Simulation summary

We ran r2SCAN+rVV10 on a single C adatom on Nb(110) and found that its nearest Nb neighbor distance in the transition-state geometry of the most favorable hop is 1.97 Å, its height above the topmost atom of the clean surface at the saddle point of the lowest-barrier hop is 1.14 Å, its Bader charge at the saddle point of the lowest-barrier hop is -1.36 e and its absolute Hirshfeld spin moment of the adatom at the saddle point of the easiest hop is 0.00 μ_B.